Calculated properties

(cyclopentadienyl)tris(dimethylamido)hafnium adsorbed on a full inhibitor layer of methanesulfonic acid (bound by MeSO3H + OH* → CH3SO3* + H2O; 3.4 per nm²), less one molecule per cell, on OH-terminated amorphous SiO2 (4.1 OH nm⁻²) (surface cell area 1.45 nm²) was studied in transition-state theory on ωB97M-V//r2SCAN+rVV10 (remark: not checked against measurements; one patch of a glass that a learned potential made; the slab has a lower form; with estimated vibrations), where its Arrhenius E_des for intact molecular desorption at 250 °C equals 0.70 eV, its log10 k_des (k_des in s⁻¹) for desorption of the intact molecule at 150 °C equals 10.8 and its log10 k_des (k_des in s⁻¹) for desorption of the intact molecule at 250 °C equals 12.4.